Simulation summary

compound	symmetry	functional	remark	result
Tl2LiAgThO4	Cm, monoclinic	DFT (PBEsol)	-	minimum optical phonon frequency ω_min at the Γ point (imaginary modes negative) 44.21 cm^-1; average ε_∞ 5.883; orientationally averaged refractive index in the long-wavelength limit 2.425
1T-zirconium disulfide	-	r²SCAN+D3(BJ)	-	V/N 22.7 A^3/atom
VTa4	R-3m, rhombohedral	DFT (PBEsol)	without LO-TO splitting	maximum zone-center phonon frequency (no LO-TO splitting) 192 cm^-1
YInS2	R-3m, rhombohedral	SevenNet-l3i5 (machine-learned potential)	-	elastic tensor component C44 7.04 GPa; ν_VRH 0.337; polycrystalline longitudinal sound velocity 3.538 km/s; v_t (polycrystal) 1.754 km/s; θ_D from elastic constants 197.7 K